Simulation summary

[DFT-PBE] BaCuCoAs2 (barium copper cobalt arsenide) in I-4m2, (1 0 0) surface plane, 8.3 Å slab: ⟨d_NN⟩ = 2.535 Å, z_max − z_min of the slab's atomic positions = 6.806 Å, smallest interatomic separation = 2.271 Å
[DFT-PBE] IrCoSi2 (iridium cobalt silicide) in P2_1, (1 0 0) surface plane, 9.2 Å slab: ⟨d_NN⟩ = 2.318 Å, z_max − z_min of the slab's atomic positions = 8.197 Å, smallest interatomic separation = 2.271 Å
[DFT-PBE] zirconium germanate(0 0 1) slab in I4_1/a, 10.7 Å slab: ⟨d_NN⟩ = 1.857 Å, z_max − z_min of the slab's atomic positions = 9.824 Å, smallest interatomic separation = 1.804 Å
[DFT-PBE] TiSnSe4 (titanium tin selenide) in Imma, (1 1 0) surface plane, 8.0 Å slab: ⟨d_NN⟩ = 2.542 Å, z_max − z_min of the slab's atomic positions = 6.148 Å, smallest interatomic separation = 2.432 Å
[DFT-PBEsol] C11b tungsten disilicide(1 0 1) slab, 8.9 Å slab: ⟨d_NN⟩ = 2.551 Å, z_max − z_min of the slab's atomic positions = 7.708 Å, smallest interatomic separation = 2.532 Å
[DFT-PBEsol] CSi3(11-20) slab in R3m, 4.9 Å slab: ⟨d_NN⟩ = 1.978 Å, z_max − z_min of the slab's atomic positions = 4.491 Å, smallest interatomic separation = 1.807 Å
[DFT-PBE] HfIrSi2 in Pmn21, (100) surface, 4.0 Å film: ⟨d_NN⟩ = 2.484 Å, z_max − z_min of the slab's atomic positions = 2.273 Å, smallest interatomic separation = 2.400 Å
[DFT-PBEsol] rock-salt ZrC in Fm-3m, (110) surface, 8.3 Å film: ⟨d_NN⟩ = 2.254 Å, z_max − z_min of the slab's atomic positions = 6.451 Å, smallest interatomic separation = 2.200 Å